Within DFT (r2SCAN), a Zn atom (bonded to 4 O at 1.94 to 1.97 Å) in amorphous InGaZnO4 (cooled at 3 K/ps) (defect-free, quenched sample 2) (remark: such values missed their lab check; a learned potential made the glass) is found to have a quadrupole coupling C_Q of ⁶⁷Zn of -12.8 MHz and a field-gradient asymmetry η of 0.63.
Within LAK on r²SCAN geometries, a Zn atom (bonded to 4 O at 1.95 to 2.15 Å) in In-Ga-Zn oxide (amorphous, 1:1:2 metal atomic ratio) (quenched, defect-free, sample ID 3) (remark: such values missed their lab check; a learned potential made the glass) is found to have a quadrupole coupling C_Q of ⁶⁷Zn of 26.7 MHz.
A Zn atom (with a share of the trapped electrons; neighbours O at 1.93, 2.05 and 2.06 Å; nearest metal Zn at 2.50 Å; 3.02 Å from the defect) at interstitial H (charge -1; as a hydroxyl; nearest metals Ga at 2.3 Å, Zn at 2.4 Å, Zn at 2.5 Å, Zn at 2.6 Å and Zn at 2.6 Å) in In-Ga-Zn oxide (amorphous, 1:3:6 metal atomic ratio) was studied in HSE06 on r²SCAN geometries (remark: such values missed their lab check; a learned potential made the glass; metals trap two of the electrons, and in HSE06 such forms are almost never as stable as charge +1; includes a lasting rearrangement of the glass), where its quadrupole coupling C_Q of ⁶⁷Zn equals 14.4 MHz and its field-gradient asymmetry η equals 0.44.
A Zn atom (bonded to 4 O; 3.39 Å from the defect) at an O vacancy holding one H (charge +1; as H on metal; the missing O was bonded to 3 In; nearest metals In at 2.1 Å, In at 2.3 Å, In at 2.6 Å, In at 2.9 Å and In at 3.3 Å) in In-Ga-Zn oxide (amorphous, 5:1:6 metal atomic ratio) was studied in DFT (r2SCAN) (remark: such values missed their lab check; a learned potential made the glass), where its quadrupole coupling C_Q of ⁶⁷Zn equals 24.9 MHz and its field-gradient asymmetry η equals 0.29.
A Zn atom (bonded to 5 O; 2.22 Å from the defect) at interstitial H (charge -1; as a hydroxyl; nearest metals Ga at 2.2 Å, Zn at 2.2 Å, Ga at 2.5 Å, Zn at 2.6 Å and In at 3.1 Å) in In-Ga-Zn oxide (amorphous, 4:2:3 metal atomic ratio) was studied in LAK on r²SCAN geometries (remark: such values missed their lab check; a learned potential made the glass; metals trap two of the electrons, and in HSE06 such forms are almost never as stable as charge +1; includes a lasting rearrangement of the glass), where its quadrupole coupling C_Q of ⁶⁷Zn equals 27.1 MHz.
Within HSE06 on r²SCAN geometries, a Zn atom (bonded to 4 O; 3.45 Å from the defect) at an O vacancy (charge 0; the missing O was bonded to 2 In and 2 Zn; nearest metals In at 1.7 Å, Zn at 2.3 Å, In at 2.5 Å, Zn at 2.6 Å and Zn at 3.1 Å) in non-crystalline In-Zn oxide of metal composition In:Zn = 1:3 (remark: such values missed their lab check; a learned potential made the glass; it may ionize in a larger cell; includes a lasting rearrangement of the glass; the sign means little, as η is near 1) is found to have a quadrupole coupling C_Q of ⁶⁷Zn of -17.8 MHz.
Within HSE06 on r²SCAN geometries, a Zn atom (bonded to 4 O; 3.03 Å from the defect) at an O vacancy holding two H (charge +2; as one H on metal and a hydroxyl; the missing O was bonded to 1 In and 2 Ga; nearest metals Ga at 1.6 Å, Ga at 2.0 Å, In at 2.6 Å, Ga at 3.2 Å and Ga at 3.3 Å) in In-Ga-Zn oxide (amorphous, 1:4:1 metal atomic ratio) (remark: such values missed their lab check; a learned potential made the glass) is found to have a quadrupole coupling C_Q of ⁶⁷Zn of 31.3 MHz.
A Zn atom (bonded to 3 O and 1 H; to 4 O without the defect; 1.73 Å from the defect) at an O vacancy holding one H (charge -1; as H on metal; the missing O was bonded to 1 Ga and 3 Zn; nearest metals Ga at 1.5 Å, Zn at 1.7 Å, Zn at 1.8 Å, Zn at 2.0 Å and Ga at 3.3 Å) in non-crystalline Ga-Zn oxide of metal composition Ga:Zn = 1:1 was studied in HSE06 on r²SCAN geometries (remark: such values missed their lab check; a learned potential made the glass; metals trap two of the electrons, and in HSE06 such forms are almost never as stable as charge +1), where its quadrupole coupling C_Q of ⁶⁷Zn equals -11.6 MHz.